r2SCAN gives LaPdPtGe2 (No. 129) a Vzz(Pt) of 0.48 ×10²¹ V/m² and a ηQ(Pt) of 0.00.
r2SCAN predicts that LaYIrGe2 (No. 12) has a Vzz(Ir) of 39.9 ×10²¹ V/m², a ηQ(Ir) of 0.08, an absolute value of eQV_zz/h at the iridium nucleus of 786 MHz and a highest Ir NQR frequency of 394 MHz.
r2SCAN+rVV10 predicts that CsAgHgCl4 (No. 11) has a Vzz(Hg) of 22.1 ×10²¹ V/m², a ηQ(Hg) of 0.86, an absolute value of eQV_zz/h at the mercury nucleus of 207 MHz and a highest Hg NQR frequency of 115 MHz.
r2SCAN gives Mg4PtAu (P4/mmm) a Vzz(Pt) of -1.25 ×10²¹ V/m² and a ηQ(Pt) of 0.00.
r2SCAN gives Ag6Au2Al (No. 12) a Vzz(Au) of -3.42 ×10²¹ V/m², a ηQ(Au) of 0.13, an absolute value of eQV_zz/h at the gold nucleus of 45.2 MHz and a highest Au NQR frequency of 22.7 MHz.
r2SCAN gives Ca3Au2In4 (No. 12) a Vzz(Au) of 37.6 ×10²¹ V/m², a ηQ(Au) of 0.03, an absolute value of eQV_zz/h at the gold nucleus of 497 MHz and a highest Au NQR frequency of 248 MHz.
r2SCAN predicts that Zr2Ir (No. 62) has a Vzz(Ir) of 14.7 ×10²¹ V/m², a ηQ(Ir) of 0.14, an absolute value of eQV_zz/h at the iridium nucleus of 291 MHz and a highest Ir NQR frequency of 146 MHz.
r2SCAN gives Y2ScAuO (No. 123) a Vzz(Au) of 7.42 ×10²¹ V/m², a ηQ(Au) of 0.00, an absolute value of eQV_zz/h at the gold nucleus of 98.1 MHz and a highest Au NQR frequency of 49.1 MHz.
r2SCAN predicts that TaPdAu2 (No. 11) has a Vzz(Ta) of 8.02 ×10²¹ V/m², a ηQ(Ta) of 0.55, an absolute value of eQV_zz/h at the tantalum nucleus of 615 MHz and a highest Ta NQR frequency of 127 MHz.
r2SCAN gives BaRuIrP2 (I-4m2) a Vzz(Ru) of 2.02 ×10²¹ V/m².
r2SCAN gives TiNbRhIr (No. 119) a Vzz(Ir) of 0.68 ×10²¹ V/m² and a ηQ(Ir) of 0.00.
r2SCAN gives Ca2VIr3 (No. 194) a Vzz(Ir) of 35.3 ×10²¹ V/m², a ηQ(Ir) of 0.46, an absolute value of eQV_zz/h at the iridium nucleus of 696 MHz and a highest Ir NQR frequency of 360 MHz.
r2SCAN gives MoPt3 (No. 59) a Vzz(Mo) of -0.65 ×10²¹ V/m², a ηQ(Mo) of 0.46, an absolute value of eQV_zz/h at the molybdenum nucleus of 0.344 MHz and a highest Mo NQR frequency of 0.099 MHz.
r2SCAN predicts that LaYIr4 (No. 216) has a Vzz(Ir) of -23.4 ×10²¹ V/m², a ηQ(Ir) of 0.00, an absolute value of eQV_zz/h at the iridium nucleus of 463 MHz and a highest Ir NQR frequency of 231 MHz.
r2SCAN gives Ti2Ni2Ir2GaAl (No. 115) a Vzz(Ir) of -9.02 ×10²¹ V/m² and a ηQ(Ir) of 0.27.
r2SCAN predicts that Ca8PtAu2 (No. 12) has a Vzz(Pt) of -7.68 ×10²¹ V/m², a ηQ(Pt) of 0.95, a Vzz(Au) of -13.9 ×10²¹ V/m², a ηQ(Au) of 0.54, an absolute value of eQV_zz/h at the gold nucleus of 184 MHz and a highest Au NQR frequency of 96.2 MHz.